Computed values

Calculations on a strontium substitutional on tungsten (Sr_{W}) in α-WP₂ (1 of 12 replaced) with DFT-HSE06 yield a substitution energy of 3.85 eV.